formula & symmetry & system & theory & result \\
\hline
Ag3VSSe3 & R3m & - & HSE06 hybrid DFT & calculated widest gap in the density of states around E$_{F}$ 1.588 eV; calculated gap between the highest occupied and lowest unoccupied levels 1.588 eV \\
YAu$_{8}$Al$_{2}$ & C2/m & (110)-oriented surface, 12.1 Å film & r2SCAN meta-GGA & surface formation energy 1.1 J/m2 \\